antimony sulfide bromide, nanosheet, lattice parameters set to NiSBr values by LDA → work function 5.7 eV
ordered TiSnS3.5Se0.5, nanosheet, uniaxial strain of +1.6% parallel to the shortest primitive vector by LDA (remark: doubtful) → work function 6.3 eV
VScTe10, nanosheet by GGA-PBE (remark: doubtful) → work function 4.8 eV
GeSc2Te4, nanosheet by GGA-PBEsol → work function 4.9 eV